bare β-Si3N4(0001), W atom (in F3W; bonded to 3 F, and to 3 N of the surface) of the adsorbed product of the step WF5* → WF4* + F* (earlier: WF6 dissociates at its bond to F), coverage 0.67 per nm²
functional: PBEsol ΔSCF on r2SCAN+rVV10 geometries
remark: its lab check passed, but had no case like this; the surface is metastable, as it has a lower form; its calibration, in a metal, may not carry over; the product may have lower forms; less sure, as electrons probably drifted into a level that the hole pulls down; less sure for a transition metal in a compound
core-level W 4f7/2 binding energy (from the vacuum level of the adsorbate-free surface, calibrated to one measured line): 40.45 eV

near-interface Ga dangling bond with three N back-bonds at SiO2 on both polar faces of Al0.25Ga0.75N, 0.6 Å into the Al0.25Ga0.75N from interface 1, the metal face, (0001), of Al0.25Ga0.75N against SiO2, total charge 0, reaction: among the atoms of Ga-H + H′2, a step that breaks Ga-H and H-H and forms Ga-O and H-H
functional: r2SCAN + harmonic transition-state theory
remark: one path at one site in one model; a more direct path may be much lower; the H2 is bound to the site; the products have a lower arrangement; only H's modes are counted; no tunnelling; not checked against measurements
kinetic isotope effect on the reverse rate, hydrogen over deuterium (at 125 °C): 2.0
kinetic isotope effect on the reverse rate, hydrogen over deuterium (at 400 °C): 1.9

cubic diamond (C), platinum at a substitutional site, net magnetization 1 μB (q = +1), 0 μB (q = 0)
functional: r2SCAN meta-GGA
remark: the spin is unsure; this method missed its lab check
transition level above valence band (+1/0): 2.08 eV
transition level below conduction band (+1/0): 2.28 eV

near-interface interstitial H atom in the HfO2-on-GaAs(110) stack, 1.7 Å into the amorphous HfO2 from interface 2, the lower (110) face of GaAs against HfO2, bonded to 1 O at charge +1, bonded to 1 Ga + 1 Hf at charge -1, Fermi level at the VBM of GaAs, against H2 molecules
functional: HISS
remark: one site in one model; not checked against measurements
formation energy (charge +1): -0.81 eV